Calculated properties

At the BEEF-vdW level, MnFe2Ni (R-3m) shows a density of states N(E) averaged over approximately EF ± 0.2 eV of 1.009 states/eV per atom, a ⟨vF⟩ of 2.691 10⁵ m/s, a spin polarization near EF of -32.82 % and a largest local spin magnetic moment μ_spin of 2.906 μ_B.
According to r2SCAN+SOC, RuO2 (P42/mnm) has a density of states N(E) averaged over approximately EF ± 0.2 eV of 0.505 states/eV per atom.